DFT results

At the DFT-r2SCAN level, Hf$_2$Pt$_3$In$_2$ intermetallic in I4/mmm shows a ρ$_{calc}$ of 14.25 g/cm³, an E$_{hull}$ (compound itself excluded from the hull) of 165 meV/atom, a cohesive energy of 5.73 eV per atom and a density of states at the Fermi level of 0.51 per eV per atom.
According to r2SCANh, Zn$_{15}$Sn$_{16}$GeO$_{48}$ in R3 has a computed band gap of 1.23 eV.
At the PBE0 level, the lanthanum yttrium oxide La$_3$YO$_6$ in Ibca shows a computed band gap of 5.86 eV.
According to DFT-PBEsol, LuB2C2 in Pbam has a shear elastic modulus of 158 GPa and a Young's modulus of elasticity of 373 GPa.